Simulation summary

When TiVNi2Si3Ge (space group C2/m) is calculated with DFT (PBEsol), the N(E) within ~0.4 eV of E_F is 0.626 states/eV per atom. We ran TM on a neutral Nb vacancy (site 3 of 3) in Nb7Rh (space group R-3m) (32-atom cell) and found that its N(E) within ~0.4 eV of E_F is 0.961 states/eV per atom. We ran DFT (PBEsol) on a neutral silicon antisite on the molybdenum site (Si_Mo) (site 2 of 4) in C5Mo4SiW2 (space group #156) (48 atoms per supercell) and found that its N(E) within ~0.4 eV of E_F is 0.365 states/eV per atom. When Al7CaNi5 (space group #44) is calculated with DFT-LDA, the N(E) within ~0.4 eV of E_F is 0.487 states/eV per atom. We ran HISS on a neutral rhodium interstitial (Rh_i) in In5Rh (space group #140) (24 atoms per supercell) and found that its N(E) within ~0.4 eV of E_F is 0.288 states/eV per atom. We ran DFT (PBEsol) on Al6As3Ga12N14O (space group #157) and found that its N(E) within ~0.4 eV of E_F is 0.189 states/eV per atom. When B2 CuPd (space group #221) is calculated with DFT (r2SCAN), the N(E) within ~0.4 eV of E_F is 1.036 states/eV per atom. We ran r2SCAN+SOC on AuCo2Te4 (space group #141) and found that its N(E) within ~0.4 eV of E_F is 0.327 states/eV per atom. We ran HSE06+D3(BJ) on a phosphorus-on-sulfur substitution (P_S) (next to 2 Hf and 1 V) in Hf2S8VZr (space group #10) (1 of 16 replaced) and found that its N(E) within ~0.4 eV of E_F is 0.016 states/eV per atom, its total magnetization of the cell is 1 μB and its largest local magnetic moment (spin contribution) is 1.107 μB. When Ge4LaPd10Sc (space group #12) is calculated with DFT (PBEsol), the N(E) within ~0.4 eV of E_F is 0.452 states/eV per atom and the enthalpy of mixing ΔH_mix from the Immm end members ScPd5Ge2 and LaPd5Ge2 is 2.842 meV/atom. When a lead-on-aluminum substitution (Pb_Al) (site 1 of 2) in D022 Al3Ta (1 of 27 replaced) is calculated with optB88-vdW, the N(E) within ~0.4 eV of E_F is 0.226 states/eV per atom. We ran DFT (PBEsol) on a neutral ruthenium vacancy (V_Ru) (site 4 of 4) in Ir2Nb3Ru7 (space group #115) (48 atoms per supercell) and found that its N(E) within ~0.4 eV of E_F is 0.966 states/eV per atom.